Simulation summary

According to ωB97M-V//r2SCAN+rVV10, an inhibitor layer of methanesulfonic acid (bound by MeSO3H + OH* → CH3SO3* + H2O) on methylated amorphous SiO2 (a model of SiOCH), with 2.8 Si-CH3 and 1.4 OH per nm² (1.45 nm² cell) (remark: r2SCAN+rVV10 missed its lab check on layers' densities and losses; another form might fill its gaps; one patch of a glass that a learned potential made; the slab may have a lower form) has a reaction energy per added molecule (from 0 to 0.7 per nm²) of -0.31 eV and a reaction energy per added molecule (from 0.7 to 1.4 per nm²) of 0.84 eV.

According to r2SCAN+rVV10, polar orthorhombic (Pca21) ZrO2 with La on 6.25% of the cation sites and Ta on 6.25% of the cation sites ((001) film at -2% biaxial strain, one quasi-random Zr28La2Ta2O64 cell) has a mean Bader charge of La of 2.14 e, a mean Bader charge of Zr of 2.68 e, a mean Bader charge of Ta of 3.03 e and a mean Bader charge of O of -1.34 e.

According to RPBE//rev-vdW-DF2, the elementary step Al(CH3)Cl2* + * → Al(CH3)Cl* + Cl* on Rh(211) (remark: this method puts whole depositions too far uphill) has a reaction energy (each species adsorbed separately) of -0.44 eV.

According to r2SCAN on r2SCAN+rVV10 geometries, a surface Ru atom (bonded to 9 Ru, and to W of the adsorbate; 0.1 Å above the adsorbate-free surface's top heavy atom; one of 2 alike) beside the adsorbed product of the step WF4* → WF3* + F* (earlier: WF6 dissociates at its bond to F, then the fragment gives F to the face) on clean Ru(0001) surface (at a coverage of 0.99/nm²) (remark: the product may have lower forms) has a Bader charge of Ru (ground state) of -0.21 e, a Bader charge of Ru (with the core hole, counting its charge) of -0.50 e and a range of the initial-state Ru 3d5/2 shifts over the like atoms (highest less lowest) of 0.08 eV.

According to RPBE//rev-vdW-DF2, surface decomposition of CH2CHCH* to CHCHCH* + H* on the Si termination of tetragonal-phase WSi2(112) has an activation barrier from the adsorbed reactant of 1.53 eV.

According to transition-state theory on r2SCAN-D4//PBE0-D3(BJ), the gas-phase reaction Rh(MeCp)(cod) + NH3 → Rh(NH2)(cod) + MeCpH (cod: 1,5-cyclooctadiene) (remark: not checked against measurements; the saddle lies below the separated products; the barrier from the reactants' complex may be much higher) has a log10 of the rate per molecule in s⁻¹ under 100 Pa of the co-reactant (200 °C) of -12.7, a log10 of the rate per molecule in s⁻¹ under 100 Pa of the co-reactant (300 °C) of -9.4 and a log10 of the rate per molecule in s⁻¹ under 100 Pa of the co-reactant (400 °C) of -7.7.

At the r2SCAN level, interstitial Mo in diamond-cubic Ge (Fd-3m) (remark: this charge state isn't settled) shows a distance from the Mo atom to its nearest neighbour, Ge (charge 0) of 2.46 Å.

According to HSE06, V_OH defect (one H inside an O vacancy) in a-In-Ga-Zn-O with In:Ga:Zn = 3:1:2 (mean over 3 sites in a 3 In + 1 Zn environment) (remark: a learned potential made the glass; not checked against measurements) has a reaction energy per H of filling the vacancy from H2 gas (negative if favourable) (charge +2 when empty and +1 when filled, Fermi level at the conduction band minimum) of 0.26 eV.

According to r2SCAN, the point defect Re_{C} in cubic diamond (C) (charge state -1) has an on-site force constant of Re (in any direction) of 58.6 eV/Å².

At the transition-state theory on optB88-vdW//r2SCAN+rVV10 level, the reaction [CHO2]* + Hf(NMe2)4 → NMe2* + [CHO2]Hf(NMe2)3* (Hf(NMe2)4 = tetrakis(dimethylamido)hafnium) at a full inhibitor layer of HCOOH (bound by HCOOH → CHO2* + ½ H2; 7.4 per nm²) on clean W(110) surface (surface cell area 1.48 nm², p = 10 Pa) (remark: not checked against measurements; from a constrained structure, not a true saddle; with estimated vibrations) shows a log10 of the rate constant of the reaction from the adsorbed state in s⁻¹ (250 °C) of -37.9.

According to optB88-vdW//rev-vdW-DF2, the dissociation of adsorbed CHC to adsorbed CH and C on the Si termination of PtSi(011) (cell with b < a < c) (remark: not checked against measurements; the surface itself rearranges) has a reaction energy (each species adsorbed separately) of 2.00 eV.

According to PBE0-D3(BJ)//ωB97X-D3(BJ), the gas-phase dissociative electron attachment e⁻ + RuH(PF3) → RuH⁻ + PF3 (remark: not checked against measurements) has a thermochemical threshold energy at 0 K of 1.44 eV.

According to HSE06 on r2SCAN geometries, slip by 1/6[11-2] on (111) in InP (F-43m) (glide set, free-electron concentration of 10×10²⁰ cm⁻³) (remark: not checked against measurements) has a unstable stacking fault energy (relaxed only along the normal) of 1090 mJ/m² and a fault energy after the whole slip (relaxed only along the normal) of 18.8 mJ/m².

At the B2GP-PLYP-D3(BJ)//ωB97X-D3(BJ) level, the gas-phase ion-pair formation e⁻ + TiCp(OH)2 → TiCp(OH)⁺ + OH⁻ + e⁻ (remark: not checked against measurements) shows a thermochemical threshold energy at 0 K of 9.18 eV.

At the r2SCAN level, the C_{Si}–N_{Si} pair in diamond cubic Si (charge state -1) (remark: such values missed their lab check; one k-point can split like atoms by about 0.3 eV; the frozen core may make Si's shifts 10 to 20% too large) shows an initial-state Si 2p binding-energy shift from the perfect crystal (mean over 3 atoms 2.7 Å from the defect's centre) of 0.58 eV, an initial-state Si 2p binding-energy shift from the perfect crystal (mean over 3 atoms 2.8 Å from the defect's centre) of -0.14 eV, an initial-state Si 2p binding-energy shift from the perfect crystal (mean over 2 atoms 3.8 Å from the defect's centre) of -0.13 eV, an initial-state Si 2p binding-energy shift from the perfect crystal (mean over 3 atoms 4.8 Å from the defect's centre) of -0.33 eV, an initial-state Si 2p binding-energy shift from the perfect crystal (mean over 3 atoms 4.9 Å from the defect's centre) of -0.49 eV and an initial-state Si 2p binding-energy shift from the perfect crystal (mean over 2 atoms 5.6 Å from the defect's centre) of -0.35 eV.

According to r2SCAN+rVV10, the reaction P=O + H2O → P(OH)-OH of one molecule with one P=O bond in borophosphosilicate glass with three B and two P to 14 Si (modelled as Si28B6P4O75) (at one 1.46 Å bond picked for a low transition state, with the attacked P bonded to 4 O, and the double bond's O to 1 P) (remark: this method missed its lab check on reaction energies; the glass is a bond-switching model; other bonds change too) has a free energy of reaction (each gas at 1 bar, 25 °C) of 0.52 eV, a free energy of reaction (each gas at 1 bar, 400 °C) of 1.19 eV and a free energy of reaction (each gas at 1 bar, 900 °C) of 2.06 eV.

According to transition-state theory on HSE06-D3(BJ)//r2SCAN+rVV10, the reaction Al(CH3)3(g) → Al(CH3)2* + CH3* (dissociative adsorption; Al(CH3)2 goes to the N atom and CH3 to the Ga atom) at two top atoms that surface each other across a trough (bare Ga and bare N) on bare GaN(10-10) (1.32 nm² surface cell) (remark: r2SCAN+rVV10 missed its lab check on barriers) has a log10 of the rate constant of crossing the barrier in s⁻¹ (from the adsorbed state, 700 °C) of 11.6, a log10 of the rate constant of crossing the barrier in s⁻¹ (from the adsorbed state, 900 °C) of 11.7 and a log10 of the rate constant of crossing the barrier in s⁻¹ (from the adsorbed state, 1100 °C) of 11.7.

According to LDA, Ba-doped polar orthorhombic HfO2 (Pca2₁) with Ba on 3.12% of cation sites and charge-compensating vacancies on 1.56% of O sites ((111)-oriented film at 0% epitaxial strain, biaxial, one Hf31BaO63 special quasirandom structure, uniform switching in which polar layers become spacers and vice versa) (remark: not checked against measurements) has an energy of the reversed state relative to the start, with the dopants left in place of 32.5 meV per formula unit and a spontaneous polarization (half the charge switched along c) of 52.5 μC/cm².

According to PBEsol, interstitial O in a stack of amorphous HfO2 and amorphous SiO2 between TiN(001) electrodes with 1.7 more O per nm² (3.2 Å inside the electrode from interface 1 (with the amorphous HfO2), 8.6×10¹³ per cm²) (remark: one site in one model) has a Bader charge of the O atom of -1.11 e.

At the HISS level, the point defect Os_{Si} in 4H-SiC (P6_3mc) (at the k site of the Si sublattice, magnetization 1 μB (charge state +1) and 0 μB (charge state 0), metastable geometry in charge state 0) (remark: such barriers missed their lab check, and real ones can be far lower) shows a Marcus capture barrier (hole capture at charge 0) of 1.06 eV.

At the HSE06 on r2SCAN geometries level, bulk SiGe (F-43m) in which Al substitutes for 6.25% of the Ge (N_Al = 1.5×10²¹ cm⁻³) (ordered alloy, periodically repeated neutral dopants, lattice constants fixed at the undoped r2SCAN values, no SOC) (remark: not checked against measurements) shows a Fermi level below the valence band edge (undoped host with as many holes in jellium) of 0.450 eV.

According to RPBE//rev-vdW-DF2, the reaction MoCl* → Mo* + Cl* on Si-terminated Mo5Si3(110) (remark: this method puts whole depositions too far uphill) has a reaction energy (each species adsorbed separately) of 0.80 eV.

According to RPBE//rev-vdW-DF2, the reaction CuO(Cp)* → Cu(Cp)* + O* on Cu(111) (remark: this method puts whole depositions too far uphill) has a reaction energy (each species adsorbed separately) of -0.43 eV.

According to harmonic transition-state theory on r2SCAN+rVV10//rev-vdW-DF2, the dissociation of adsorbed CpH into adsorbed Cp and H on N/Ti-terminated TiN(100) (remark: the same calculation in rev-vdW-DF2 missed its lab check on barriers) has a log10 of the forward rate constant in s⁻¹ (200 °C) of 7.8, a log10 of the forward rate constant in s⁻¹ (300 °C) of 8.6, a log10 of the forward rate constant in s⁻¹ (400 °C) of 9.2, a log10 of the backward rate constant in s⁻¹ (300 °C, per site at unit coverages) of 2.9 and a log10 of the reaction probability per collision from the gas (300 °C) of -0.9.

According to r2SCAN + spin-orbit coupling + Boltzmann transport with a constant mean free path, Y2BiO2 (I4/mmm) (r2SCAN structure) (remark: the same calculation in r2SCAN missed its lab check; may not be converged; so anisotropic that a polycrystal's value can lie far from the mean; numerically unsure, as it hardly conducts in one direction) has an ordinary weak-field Hall coefficient at 295 K (negative if electron-like) (field along a) of 10.0 ×10⁻¹⁰ m³/C, an ordinary weak-field Hall coefficient at 295 K (negative if electron-like) (field along c) of -0.122 ×10⁻¹⁰ m³/C and an ordinary weak-field Hall coefficient at 295 K (negative if electron-like) (averaged over directions) of 6.63 ×10⁻¹⁰ m³/C.

According to PBEsol ΔSCF on r2SCAN+rVV10 geometries, a surface Ga atom (bonded to 4 O, and to N of the adsorbate; 1.1 Å below the adsorbate-free surface's top heavy atom) beside the adsorbed product of the step O-In(NMe2)2* + H2O → O-In(NMe2)(OH)* + HNMe2 (earlier: In(NMe2)3 monomer binds at O-H and loses NMe2 as HNMe2) on InGaZnO4 (amorphous, 6.9 surface OH per nm²) (at a coverage of 0.86/nm²) (remark: its lab check passed, but had no case like this; one small patch, and a learned potential made the glass; the surface is metastable, as it has a lower form; its calibration, in a metal, may not carry over; the product may have lower forms) has a core-level Ga 2p3/2 binding energy (from the vacuum level of the adsorbate-free surface, calibrated to one measured line) of 1121.67 eV.

At the ωB97M-V/SMD//B3LYP-D4 level, CH3C(O)OOH + SiH(GeH3)2(SiH3) → CH3COOH + Si(OH)(GeH3)2(SiH3) (in water) (1 molar in pure water, molecules treated as undissociated, explicit solvent omitted) (remark: checked against only a few measurements) shows a Gibbs energy of reaction at 25 °C of -398.4 kJ/mol and an electronic energy of reaction of -405.6 kJ/mol.

According to PBEsol ΔSCF on r2SCAN+rVV10 geometries, a surface O atom (bonded to 3 Hf, and to Zr of the adsorbate; 1.3 Å below the adsorbate-free surface's top heavy atom) beside reacted Zr(NMe2)4 (split into C6H18N3Zr (on Hf and O) and C2H7N (with H from the slab, with no bond to the surface)) on surface-hydroxylated m-HfO2(-111) (2.3 OH_t and 2.3 OH_br per nm²) (at a coverage of 0.76/nm²) (remark: its lab check passed, but had no case like this; other products may be lower) has a core-level O 1s binding energy (from the vacuum level of the adsorbate-free surface, calibrated to one measured line) of 535.21 eV and a core-level O 1s binding-energy shift (relative to the substrate's own line) of -0.14 eV.

At the RPBE + defect scattering theory level, Cu on Al's site in RuAl (Pm-3m) (remark: not checked against measurements) shows a residual resistivity in the dilute limit of 5.95 μΩ cm per at.%.

At the HSE06 level, a near-interface H interstitial at coherently strained Al0.25Ga0.75N on GaN(0001) (2.5 Å into the Al0.25Ga0.75N from interface 1, the Ga face, (0001), of GaN against Al0.25Ga0.75N, bonded to 1 Ga + 1 N at charge +1, bonded to 1 Al + 2 Ga at charge -1, Fermi level at the VBM of GaN, against H2 molecules) (remark: one site in one model; not checked against measurements) shows a formation energy (charge 0) of 3.00 eV and a formation energy (charge -1) of 4.96 eV.

According to ωB97M-V//ωB97X-D3(BJ), the gas-phase dissociative ionization e⁻ + SiF3(hfac) → SiF2(hfac)⁺ + F + 2 e⁻ (hfac: hexafluoroacetylacetonato) (remark: not checked against measurements) has a thermochemical threshold energy at 0 K of 12.43 eV.

According to r2SCAN+rVV10//rev-vdW-DF2, an adlayer of CH2CHCH2 on Co/Si-terminated CoSi(100) (1.17 nm² cell) (remark: not checked against measurements; a forced packing, past saturation; the slab's lower magnetic state isn't used) has a mean formation energy per adsorbate (7.7 per nm², against CH4(g) and H2(g)) of 3.66 eV.